DFT results

Compound, Space group, System, Functional, Lattice constant a [Å], Lattice constant c [Å], Density [g/cm³], Mean distance to the nearest neighbour [Å], Shortest distance from Cd to its first shell of neighbours [Å], Longest distance from Cd to its first shell of neighbours [Å]
BeCdNCl, P3m1, at a pressure of 20 GPa, GGA-PBEsol, 3.319, 5.709, 5.211, 1.786, 2.072, 2.072